Task: estimate the r2SCANh, of the electrons alone, at long wavelengths result for Ca2 P1 Sb3 Si2 (space group No. 5).
Answer: birefringence Δn 0.154 and index of refraction 3.193

Task: estimate the r2SCAN, of the electrons alone, at long wavelengths result for As3 Cd2 P1 Si2 (space group No. 5).
Answer: birefringence Δn 0.034 and index of refraction 3.300

Q: What does r2SCANh, of the electrons alone, at long wavelengths give for two-layer pseudowollastonite (CaSiO3) (space group C2/c)?
A: The birefringence Δn is 0.038 and the index of refraction is 1.625.
Measurements on it find a refractive index of 1.611 (pseudowollastonite, at 589 nm). Measurements on CaSiO3 (wollastonite, triclinic, P-1) find a size of the birefringence of 0.014 (at 589 nm, natural mineral).

Q: What does PBE0, of the electrons alone, at long wavelengths give for Ga4 K2 O7 (space group No. 20)?
A: The birefringence Δn is 0.031 and the index of refraction is 1.687.

Q: What does r2SCANh, of the electrons alone, at long wavelengths give for kesterite-type Ag2ZnGeS4?
A: The birefringence Δn is 0.054 and the index of refraction is 2.434.

Task: estimate the r2SCAN, of the electrons alone, at long wavelengths result for Mg2SnGeP4 (space group I-4).
Answer: birefringence Δn 0.108 and index of refraction 2.876

Q: What does r2SCAN, of the electrons alone, at long wavelengths give for Al1 In3 N4 (space group No. 8)?
A: The birefringence Δn is 0.054 and the index of refraction is 2.599.

Q: What does r2SCAN, of the electrons alone, at long wavelengths give for Mg3 Nb2 O8 (space group No. 88)?
A: The birefringence Δn is 0.027 and the index of refraction is 2.006.

Task: estimate the r2SCAN0, of the electrons alone, at long wavelengths result for O5 S1 Sr2 (space group No. 12).
Answer: birefringence Δn 0.030 and index of refraction 1.608

Q: What does r2SCANh, of the electrons alone, at long wavelengths give for SrThN2 (space group R-3m)?
A: The birefringence Δn is 0.220 and the index of refraction is 2.542.

Q: What does r2SCAN, of the electrons alone, at long wavelengths give for MgZn2O3 (space group Imm2)?
A: The birefringence Δn is 0.021 and the index of refraction is 1.923.

Q: What does HSE06, on the structure from r2SCAN+U, of the electrons alone, at long wavelengths give for ZrV2O6 (space group Cm)?
A: The birefringence Δn is 0.151 and the index of refraction is 2.294.

Q: What does HSE06, of the electrons alone, at long wavelengths give for aeschynite-type CaTa2O6?
A: The birefringence Δn is 0.152 and the index of refraction is 2.059.

Q: What does r2SCAN0, of the electrons alone, at long wavelengths give for calcite-type ScBO3?
A: The birefringence Δn is 0.073 and the index of refraction is 1.807.
Experimentally, it has a refractive index of 1.78 (calcite type, along c).

Task: estimate the r2SCANh, of the electrons alone, at long wavelengths result for Bi1 Ga2 S4 (space group No. 126).
Answer: birefringence Δn 0.035 and index of refraction 2.476

Q: What does r2SCANh, of the electrons alone, at long wavelengths give for Sr6Nb2O11 (space group P1)?
A: The birefringence Δn is 0.020 and the index of refraction is 1.900.

Task: estimate the HSE06, of the electrons alone, at long wavelengths result for O10 Sr4 Ti3 (space group No. 139).
Answer: birefringence Δn 0.024 and index of refraction 2.156

Task: estimate the r2SCAN, of the electrons alone, at long wavelengths result for Ba2 Nb2 O7 (space group No. 2).
Answer: birefringence Δn 0.037 and index of refraction 1.822

Task: estimate the HSE06+D3, of the electrons alone, at long wavelengths result for Be1 S2 Zn1 (space group No. 160).
Answer: birefringence Δn 0.030 and index of refraction 2.255

Task: estimate the HSEsol, of the electrons alone, at long wavelengths result for Al1 Ga1 Sb2 (space group No. 115).
Answer: birefringence Δn 0.002 and index of refraction 3.422

Task: estimate the r2SCAN, of the electrons alone, at long wavelengths result for Mg4 S1 Se3 (space group No. 160).
Answer: birefringence Δn 0.004 and index of refraction 2.034

Q: What does r2SCAN, of the electrons alone, at long wavelengths give for Mg1 O3 Ra2 (space group No. 71)?
A: The birefringence Δn is 0.117 and the index of refraction is 2.020.

Q: What does HSE06, on the structure from r2SCAN+U, of the electrons alone, at long wavelengths give for Al2 O5 V1 (space group No. 63)?
A: The birefringence Δn is 0.119 and the index of refraction is 1.979.

Task: estimate the r2SCAN, of the electrons alone, at long wavelengths result for Ca3 In1 N3 (space group No. 176).
Answer: birefringence Δn 0.351 and index of refraction 2.580